CHOH adsorbed on Ru(0001) precovered with 5.9 Cl per nm², 1.02 nm² cell by rev-vdW-DF2 (remark: an adsorbed state may be short-lived) → minimum bond length from adsorbed-species carbon to surface ruthenium 2.04 Å, minimum bond length from adsorbed-species oxygen to surface ruthenium 2.19 Å, C–H bond length in the adsorbate 1.10 Å, C–O bond length in the adsorbate 1.46 Å, O–H bond length in the adsorbate 0.98 Å